Calculated properties

Calculations on Pb substituting for Au at the Σ7 (321)[-111] symmetric tilt grain boundary in fcc Au (one Pb atom per 0.32 nm² of boundary, pulled along its normal at 0 K with the lateral lattice held, 44-site bicrystal 5.1 Å across at its narrowest with boundaries 12 Å apart, strain counted from the clean bicrystal's length, tension positive) with DFT-PBEsol yield a normal component of stress at 0% extension of -4.0 GPa, a normal component of stress at 3% extension of 1.7 GPa, a normal component of stress at 6% extension of 5.9 GPa, a normal component of stress at 9% extension of 8.3 GPa and a normal component of stress at 12% extension of 9.3 GPa. Calculations on the point defect Ni$_{\mathrm{Al}}$ in wurtzite AlN in No. 186 (q = -2, spin 1/2, defects at 1×10²⁶ m⁻³, phonon-electron scattering omitted, mean over crystal directions) with r2SCAN + T-matrix and Boltzmann transport (remark: this method missed its lab check on dopants that give free carriers; leaves out scattering by the defect's spin or reorientation) yield a lattice thermal conductivity κ$_L$ at room temperature in the mass-only approximation for defect scattering of 220 W/mK. Calculations on the point defect Pt$_{\mathrm{Hf}}$ in hafnium zirconium oxide HfZrO$_4$ in No. 7 (polar orthorhombic phase, Hf and Zr in alternate (001) planes, charge -3, spin 1/2, about C1 symmetry, nucleus: O with 2 Zr at 2.05 to 2.19 Å and 1 Hf at 2.15 Å, 2.64 Å from the atom with the most spin) with DD-PBE0 on HSE06 geometries (remark: this charge is never the stable one) yield a Fermi contact hyperfine coupling a$_{iso}$ of ¹⁷O of -37.2 MHz, an anisotropic part b of the ¹⁷O hyperfine interaction (A∥ = a$_{iso}$ + 2b) of -14.5 MHz and a Voronoi spin population of the atom of 0.098 electrons. With r2SCAN+rVV10, we obtain for one triplet O2 molecule in GeO$_2$ glass (at one cell's bottleneck, in a ring of 8 Ge and 8 O atoms, centred 2.1 Å from the nearest atom of the undisturbed glass, closest contact O to O 2.54 Å) (remark: a learned potential made the glass; the search can miss sites where the gas takes an electron or reacts) a jump distance of 5.2 Å, a largest net host-atom displacement for the hop across the barrier of 0.1 Å, an E$_m$ of that single hop from its higher-energy site (coarser settings) of 0.64 eV and a saddle-point energy of that single hop relative to its lower-energy endpoint (lower-precision settings) of 0.67 eV. With HSE06 on r2SCAN geometries, we obtain for a Zn atom (bonded to 4 O; 2.87 Å from the defect) at interstitial H (charge -1; as H on metal; nearest metals Zn at 1.8 Å, In at 2.0 Å, In at 2.1 Å, Zn at 2.9 Å and Zn at 2.9 Å) in amorphous In-Zn oxide (In:Zn = 1:2) (remark: such values missed their lab check; a learned potential made the glass; usually not the lowest form at this charge; includes a lasting rearrangement of the glass) a ⁶⁷Zn quadrupolar coupling constant C_Q of 5.9 MHz. With DFT-HSE06, we obtain for a N$_{\mathrm{O}}$-V$_{\mathrm{Y}}$ pair in cubic Y$_2$O$_3$ in No. 206 (charge 0, spin 1, on the Y site with 6 O at a mean 2.28 Å, about C1 symmetry, nucleus: O with 4 Y at 2.29 to 2.31 Å, 3.71 Å from the atom with the most spin) a Fermi contact hyperfine coupling a$_{iso}$ of ¹⁷O of -0.65 MHz, an anisotropic part b of the ¹⁷O hyperfine interaction (A∥ = a$_{iso}$ + 2b) of -0.54 MHz, a Voronoi spin population of the atom of 0.004 electrons and a p-orbital spin population in the atom's PAW sphere of 0.003 electrons. With HSE06 (relaxed in HSE06), we obtain for H at an interstitial site in a-SnO$_2$ (simulation cell of 156 atoms, sample ID 4) (remark: a learned potential made the glass; the activation energy is too high, to judge by measurements on In-Ga-Zn oxides) a long-range migration enthalpy E$_m$ from the ground-state site, q = +1 of 1.18 eV. With PBE0-D3(BJ)/SMD//B3LYP-D4 with 12 explicit outer waters, we obtain for [Zr(OH)$_2$(H$_2$O)$_6$]²⁺ + C$_9$H$_7$NO = [Zr(C$_9$H$_6$NO)(OH)(H$_2$O)$_4$]²⁺ + 3 H$_2$O (aqueous) (ligand, in any protonation state: 8-hydroxyquinolinate) (remark: not checked against measurements, and ωB97M-V/SMD's mean absolute error on binding constants is 2.5 log units) a log K value for the reaction at 25 °C of 9.8. Calculations on a Si dangling bond (backed by three Si, a model of the Pb1 centre) near the interface of interface between SiO$_2$ and Si(001) in model 3 (1.0 Å into the Si from interface 1, total charge -1, reaction: Si-H → H in one of that atom's back bonds) with HISS + transition-state theory with a kT/h prefactor (remark: one path at one site in one model; a carrier stays in the bands, so the reacting atoms have another charge; the same calculation in HSE06 missed its lab check) yield a log10 of the ZPE-corrected forward rate constant in s⁻¹ at 125 °C of -13.6 and a log10 of the ZPE-corrected forward rate constant in s⁻¹ at 400 °C of -2.5. Calculations on gaseous GeH(OH)2 (name: hydridodihydroxogermanium) with G0W0@ωB97X-D3(BJ)//ωB97X-D3(BJ) (remark: not checked against measurements) yield an electron binding energy of occupied level 1, numbered downward from the highest with degenerate levels taken together of 8.8 eV, an electron binding energy of occupied level 2, numbered downward from the highest with degenerate levels taken together of 11.7 eV, an electron binding energy of occupied level 3, numbered downward from the highest with degenerate levels taken together of 12.1 eV, an electron binding energy of occupied level 4, numbered downward from the highest with degenerate levels taken together of 12.1 eV, an electron binding energy of occupied level 5, numbered downward from the highest with degenerate levels taken together of 12.5 eV and an electron binding energy of occupied level 6, numbered downward from the highest with degenerate levels taken together of 13.1 eV. Calculations on Ir on Te's site in α-TeO2 in P41212 with DFT-r2SCAN (remark: the spin is unsure) yield an Ir local moment for q = +1 (PAW sphere) of 1.06 μB and an Ir local moment for q = 0 (PAW sphere) of 0.62 μB. With DFT-HSE06, we obtain for the point defect Au$_{\mathrm{i}}$ in Al2 As1 Sb1 in No. 115 (alloy with an ordered atomic arrangement) (remark: a lower state may be missing; a further charge may be stable; this method missed its lab check) a most positive stable charge state of 1 e and a minimum stable charge state of -1 e. With rev-vdW-DF2, we obtain for the direct conversion of solid Yb$_2$(C$_5$H$_5$)$_4$(NH$_2$)$_2$ into Yb$_2$(C$_5$H$_5$)$_4$(NH$_2$)$_2$ vapor (molecular crystal, space group I222) (remark: this method missed its lab check on differences between like compounds) a zero-point energy change on sublimation of -4.7 kJ mol⁻¹. Calculations on an O atom (bonded to 1 In and 2 Ga; 2.96 Å from the defect) at interstitial H (charge -1; as a hydroxyl; nearest metals In at 2.6 Å, In at 2.6 Å, Ga at 2.7 Å, Ga at 2.8 Å and Ga at 3.0 Å) in a-InGaZnO (In:Ga:Zn = 1:2:1) with DFT-r2SCAN (remark: not checked against measurements; a learned potential made the glass; metals trap two of the electrons, and in HSE06 such forms are almost never as stable as charge +1; includes a lasting rearrangement of the glass; without the cell's charged background, about 0.2 eV higher per unit of positive charge; with the core hole its sign may differ) yield an O 1s BE shift (initial state only) vs. mean O BE of the defect-free film of 0.49 eV and an initial-state O 1s core-level shift (CLS) from the same atom's binding energy in the pristine structure of 0.66 eV. With rev-vdW-DF2, we obtain for SiH$_4$ adsorbed on the Si-terminated (011) surface of MnP-type RhSi (axes b < a < c) with 8.8 Cl per nm² adsorbed beforehand (slab cell with a surface area of 1.58 nm²) a length of the Si–H bond in the adsorbed state of 1.49 Å. Calculations on indium on the aluminum site near the interface of a-Al$_2$O$_3$ on a-In$_3$GaZn$_2$O$_8$ (distance to interface 2 = 1.1 Å, in a-Al$_2$O$_3$, O coordination number 4) with HISS (remark: one site in one model; shallow levels aren't counted) yield an equilibrium charge state over the entire bandgap of amorphous In$_3$GaZn$_2$O$_8$ of 0.00 e. With BEEF-vdW on rev-vdW-DF2 geometries, we obtain for an ordered monolayer of the carboxylic acid C13H26O2 (R-COOH → RCOO* + ½ H2, R = dodecyl) on pristine (110) face of RuAl (Γ = 3.19 molecules nm⁻², 2/cell) (remark: not checked against measurements; r2SCAN+rVV10's magnetism here may be an artefact) a monolayer formation energy per molecule from the uncoated substrate and the vapor (negative values favorable) of -1.80 eV and a bare-substrate work function of 4.91 eV. Calculations on the gas-phase dissociation NiF(iPr-amd)⁻ → Ni(iPr-amd) + F⁻ (iPr-amd: N,N'-diisopropylacetamidinato) with ωB97M-V//ωB97X-D3(BJ) (remark: not checked against measurements) yield a dissociation energy at 0 K of 2.83 eV. Calculations on the gas-phase protolysis Cu(acac)2 + HN(CH3)2 → Cu(N(CH3)2)(acac) + Hacac (Hacac: acetylacetone (enol), acac: acetylacetonate) with transition-state theory with Eckart tunneling on r2SCAN-D4//ωB97X-D3(BJ) (remark: the same calculation in ωB97M-V missed its lab check on rates) yield a log₁₀ of the rate coefficient in cm³ molecule⁻¹ s⁻¹ at 100 °C in the high-pressure limit of -22.5, a log₁₀ of the rate coefficient in cm³ molecule⁻¹ s⁻¹ at 200 °C in the high-pressure limit of -20.7, a log₁₀ of the rate coefficient in cm³ molecule⁻¹ s⁻¹ at 300 °C in the high-pressure limit of -19.5 and a log₁₀ of the rate coefficient in cm³ molecule⁻¹ s⁻¹ at 400 °C in the high-pressure limit of -18.6. Calculations on a surface O atom (bonded to Si, and to Ta of the adsorbate; accepting an H bond from O; 0.2 Å below the adsorbate-free surface's top heavy atom; one of 2 alike) beside the adsorbed product of the step O-H* + O-Ta(NMe2)4* → (O)2Ta(NMe2)3* + HNMe2 (earlier: Ta(NMe2)5 binds at O-H and loses NMe2 as HNMe2) on amorphous SiO$_2$ with 4.1 OH groups/nm² (at a coverage of 0.69/nm²) with r2SCAN ΔSCF on r2SCAN+rVV10 geometries (remark: its lab check passed, but had no case like this; one small patch, and a learned potential made the glass; the surface is metastable, as it has a lower form; the product may have lower forms) yield an O 1s BE (vs. E$_{vac}$ of the adsorbate-free surface, one-point calibration to experiment) of 536.38 eV, a ΔBE(O 1s) vs. the substrate peak of -1.82 eV, an O 1s BE shift from the substrate line (initial-state part only) of -1.14 eV and a final-state relaxation term in BE(O 1s) − BE(substrate O 1s) of -0.68 eV. With r2SCAN on r2SCAN+rVV10 geometries, we obtain for a C atom (in C12H29N3Ta; bonded to 2 H, N and C; 2.4 Å above the adsorbate-free surface's top heavy atom; one of 3 alike) of the adsorbed product of the step O-H* + Ta(NtBu)(NEt2)3 → O-Ta(NtBu)(NEt2)2* + HNEt2 on La$_2$O$_3$(0001) (hexagonal, hydroxylated, 10.0 OH/nm²) (at a coverage of 0.83/nm²) (remark: one of several forms of this termination; the surface is metastable, as it has a lower form; the product may have lower forms; a little less sure, as it converged slowly) a QTAIM charge of C in the presence of the core hole, including the hole's charge of -0.73 e and a gain in QTAIM electron population of the adsorbate due to the core hole (exaggerates the charge transfer) of 0.12. Calculations on C migration by the interstitial mechanism in TaSi2 in P6222 (in the fastest direction, along [001], under 1 bar each of CH4 and H2, as if the solution stayed dilute and no compound formed) with r2SCAN + harmonic transition-state theory (remark: not checked against measurements) yield a log10 P (permeability in atoms/m/s, T = 100 °C) of -42.6, a log10 P (permeability in atoms/m/s, T = 400 °C) of -11.2 and a log10 P (permeability in atoms/m/s, T = 800 °C) of 3.6. Calculations on CNH* → CN* + H* on Si-terminated HfSi(210) (b < c < a) with harmonic transition-state theory on r2SCAN+rVV10//rev-vdW-DF2 (remark: the same calculation in rev-vdW-DF2 missed its lab check on barriers) yield a log10 of the forward rate constant in s⁻¹ at 200 °C of 4.5, a log10 of the forward rate constant in s⁻¹ at 300 °C of 6.2, a log10 of the forward rate constant in s⁻¹ at 400 °C of 7.3 and a log10 of the reverse rate constant in s⁻¹ at 300 °C, per site at unit coverages of 4.8. Calculations on one CO2 molecule in amorphous GeS2 with transition-state theory on PBE0-D3(BJ) on r2SCAN+rVV10 geometries (remark: not checked against measurements; a learned potential made the glass; uncertain by an order of magnitude or more; a real film may be far more permeable; in some cells the barrier is only a lower bound for its path) yield a base-10 logarithm of the dilute-gas permeability P in mol/(m s Pa) at 200 °C, median across 5 cells of -18.6 and a base-10 logarithm of the dilute-gas permeability P in mol/(m s Pa) at 400 °C, median across 5 cells of -17.5. Calculations on Ce-doped polar orthorhombic HfO$_2$ (Pca2₁) with Ce on 12.5% of cation sites (uniform switching with polar-spacer interchange, (001) film, ε$_{biax}$ = -2%, one quasirandom Hf$_{28}$Ce$_4$O$_{64}$ cell) with DFT-r2SCAN (remark: not checked against measurements) yield a polarization reversal barrier of 62.4 meV per formula unit, an E$_{reversed}$ − E$_{initial}$ (dopants fixed in place) of 8.0 meV per formula unit and a spontaneous polarization P$_s$ (half the switched charge along c) of 52.5 μC/cm2. With RPBE//rev-vdW-DF2, we obtain for the reaction AlH3(N(CH3)3)* → AlH3* + N(CH3)3* on Al-terminated γ-TiAl(110) precovered with 8.8 CH3 per nm² (slab cell with a surface area of 1.37 nm²) (remark: the surface itself rearranges; the layer rearranges into a lower form than its reference; it may split as it lands; counts from the reactant's rearranged layer; the search may have missed a lower arrangement of the layer; may include a further rebuilding of the surface; the layer is metastable; only an estimate, as no saddle converged) an intrinsic activation energy of the surface step, from the adsorbed reactant of 0.07 eV. With DFT-PBEsol, we obtain for the band of the bend of OH bonded to In and Zn (the lower in wavenumber of 2 such; one mode per cell) at the reacting site before the step O-H* + AlMe3 → O-AlMe2* + CH4 on amorphous InGaZnO$_4$ with 6.9 OH/nm² (1.2 nm² per periodic cell) (remark: not checked against measurements; one small patch, and a learned potential made the glass; less sure, as it couples to atoms that were held; rough, from few k-points) a sum of the two in-plane components of the infrared intensity per cell of 60 km/mol. Calculations on a Pt$_{\mathrm{Si}}$-Te$_{\mathrm{Si}}$ pair in c-Si (most stable geometry for each charge state) with DFT-HSE06 (remark: the spin is unsure) yield a lowest eigenvalue of the elastic dipole tensor in charge state 0 (positive for lattice expansion) of -3.6 eV, a median of the three elastic dipole tensor eigenvalues for the defect with charge 0 (positive when the crystal tends to expand) of 11.6 eV and a largest principal value of the elastic dipole tensor in charge state 0 (positive for lattice expansion) of 11.8 eV. With B3LYP-D4/C-PCM, we obtain for the first transition state in the aqueous cleavage of the Si-N bond of Si(OSiH3)3-NHSiH3 (a cluster model of silicon oxynitride) by HF with H3PO4 (3 further explicit waters, etchant at 1 mol/L, its parts already together, associative path; at this point: Si-F forms and 2 H transfers) a length of the Si–N bond to the leaving group of 1.845 Å, an imaginary frequency magnitude of 200 cm-1, a length of the partially formed Si-F bond of 2.379 Å and a bond angle between the attacking and departing groups of 179 degrees. Calculations on a Ga atom (bonded to 4 O; 3.52 Å from the defect) at interstitial H (charge -1; as H on metal; nearest metals Zn at 1.6 Å, Zn at 1.7 Å, Ga at 2.8 Å, Ga at 3.3 Å and Zn at 3.4 Å) in amorphous GaZnO_x (Ga/Zn = 1/1) with DFT-r2SCAN (remark: such values missed their lab check; a learned potential made the glass; usually not the lowest form at this charge; includes a lasting rearrangement of the glass) yield a ⁷¹Ga quadrupole coupling constant (C_Q) of 19.3 MHz and a quadrupolar asymmetry parameter η$_Q$ of 0.18. Calculations on a 5-atom Ag cluster on Mo(110), with half a layer of O in threefold hollows (2×1) (lowest form found, unreacted with the surface) with RPBE (remark: the same calculation in r2SCAN+rVV10 missed its lab check; a larger cell may hold a lower, longer shape; a cluster changed between flat and heaped in this method; the flat form isn't level) yield an island binding energy per atom with respect to well-separated adatoms (> 0 if bound) of 0.10 eV, a single-atom removal energy, referenced to an isolated adatom on the surface of 0.17 eV, an excess energy per atom relative to the bulk metal of 0.42 eV and an E$_{bind}$ per atom, free-atom reference (positive = stable) of 1.60 eV. Calculations on the point defect Se$_{\mathrm{O}}$ in β-Ga$_2$O$_3$ in No. 12 (at the O site with 3 Ga neighbors (average distance 1.91 Å), spin moment 1 μB in the +1 charge state and 0 μB in the 0 charge state) with DFT-HSE06 (remark: one charge is never the lowest (negative U); such energies were too low in their lab check) yield a vertical PL energy, conduction band electron captured by the defect at q = +1 of 1.64 eV and a vertical excitation energy from the defect level to the CBM, initial charge state 0 of 3.70 eV.